First-principles data

ZnTi3C (Pm-3m) by r2SCAN => shear modulus 116.7 GPa, Young's modulus 282 GPa
SrCaAu2Ge2 (P-6m2) by r2SCAN => shear modulus 39 GPa, Young's modulus 96 GPa
LuB3O6 (R3) by r2SCAN => shear modulus 85 GPa, Young's modulus 221 GPa
NpAcO4 (C2/c) by r2SCAN => shear modulus 49 GPa, Young's modulus 125 GPa
InCo2Sc2 (P4/mbm) by r2SCAN => shear modulus 44 GPa, Young's modulus 113 GPa
Al4V2O11 (P321) by r2SCAN+rVV10 => shear modulus 55 GPa, Young's modulus 133 GPa
In2YbS4 (Cccm) by r2SCAN => shear modulus 20 GPa, Young's modulus 52 GPa
SrEuRu4Ge4 (P4/mmm) by r2SCAN => shear modulus 59 GPa, Young's modulus 146 GPa
γ-MnO(OH) (P21/c) by r2SCAN+rVV10 => shear modulus 73 GPa, Young's modulus 181 GPa
Pt2Ca2Ge (C2/c) by r2SCAN => shear modulus 38 GPa, Young's modulus 99 GPa
PdBeF6 (P1) by r2SCAN+rVV10 => shear modulus 29.3 GPa, Young's modulus 71.1 GPa
AlPdZr (P-62m) by r2SCAN => shear modulus 63 GPa, Young's modulus 164 GPa
cubic YOF (F-43m) by r2SCAN => shear modulus 74 GPa, Young's modulus 192 GPa
IrV2B2 (P4/mbm) by r2SCAN => shear modulus 161 GPa, Young's modulus 409 GPa
RuRbOF4 (C2/m) by r2SCAN+rVV10 => shear modulus 29 GPa, Young's modulus 72 GPa
BaBeSiO4 (Cm) by r2SCAN => shear modulus 33 GPa, Young's modulus 89 GPa
RbB3O5 (P212121), no spin by r2SCAN+rVV10 => shear modulus 20.6 GPa, Young's modulus 49.9 GPa
Y4O4S3 (Amm2) by r2SCAN => shear modulus 50 GPa, Young's modulus 128 GPa
Li4Sc2Nb2C3 (P-3m1) by r2SCAN => shear modulus 28.9 GPa, Young's modulus 71.8 GPa
MoTa3N4 (P-6m2) by PBE => shear modulus 205.2 GPa, Young's modulus 512 GPa
InIr2Y2 (P4/mbm) by PBE => shear modulus 34 GPa, Young's modulus 92 GPa
BeCo3ZrB (P6/mmm) by r2SCAN => shear modulus 117 GPa, Young's modulus 291 GPa
ScNbBe2Si2 (P-6m2), no spin by r2SCAN => shear modulus 110 GPa, Young's modulus 260 GPa
ZrYLu2N4 (P4/mmm) by r2SCAN => shear modulus 154 GPa, Young's modulus 367 GPa